Calculated properties

At the DFT-r2SCAN level, CdS6Zn5 (space group R3, rhombohedral) shows a conduction-band effective mass of 0.19 m_e.

At the DFT-PBEsol level, K2S4SrZn2 (space group C2/m, monoclinic) shows a conduction-band effective mass of 0.28 m_e.

According to rVV10, C7H6N4Te3 (space group P-1) has a conduction-band effective mass of 0.99 m_e.

According to DFT-r2SCAN, Cu2GeSe8SiTl2 (space group C2, monoclinic) (on the lattice of Cu2In2SiGeSe8) has a conduction-band effective mass of 0.12 m_e.

According to DFT (LDA), COS (space group R3m, rhombohedral) (+1% biaxial strain in the (10-10) plane) has a conduction-band effective mass of 1.28 m_e.

According to WC, AlH3 (space group R-3c, rhombohedral) (at 15 GPa) has a conduction-band effective mass of 0.33 m_e.

According to DFT-PBEsol, Cs2CuKRb2Sb2 (space group R-3m, rhombohedral) (+2% biaxial strain in the (10-10) plane, other dimensions held) has a conduction-band effective mass of 0.18 m_e.

According to LMBJ, AgHgSI (space group Pmma) (+0.8% biaxial strain in the (001) plane) has a conduction-band effective mass of 0.37 m_e.

At the DFT (LDA) level, Mg4Se7TeZn4 (space group P3m1, trigonal) shows a conduction-band effective mass of 0.12 m_e.

According to DFT-r2SCAN, Al2Ca3O6 (space group I4/mmm, tetragonal) has a conduction-band effective mass of 0.61 m_e.

At the vdW-DF-cx level, Br6CaK2Pb (space group Fm-3m, cubic) shows a conduction-band effective mass of 0.43 m_e.

According to mBJ, AlGaS2 (space group Cm, monoclinic) (on the lattice of AlGaSe2) has a conduction-band effective mass of 0.36 m_e.